DFT results

3C-SiC (001) contacted by Ca2N was studied in r²SCAN with HSE06 band edges (remark: this method failed its lab check), where its n-type Schottky barrier height equals 0.56 eV and its p-type Schottky barrier height equals 1.66 eV.
TiRh3 on Ge(001) was studied in r²SCAN with HSE06 band edges (remark: this method failed its lab check), where its n-type Schottky barrier height equals 0.62 eV and its p-type Schottky barrier height equals 0.03 eV.
Within r²SCAN+rVV10 with HSE06 band edges, Fm-3m NdSe(100) on P63mc InN(11-20) (remark: this method failed a lab check: a barrier's change between two metals on one substrate; 4f levels left out) is found to have an n-type Schottky barrier height of -1.16 eV and a p-type Schottky barrier height of 1.85 eV.
Within r²SCAN+rVV10 with HSE06 band edges, the Pbcn V2C (110)/F-43m ZnTe (110) contact (remark: this method failed a lab check: a barrier's change between two metals on one substrate) is found to have an n-type Schottky barrier height of 0.91 eV and a p-type Schottky barrier height of 1.13 eV.